Computed values

A15 Nb3Al [Pm-3n] by r²SCAN0 -> spin moment per Nb atom 0.37 Bohr magnetons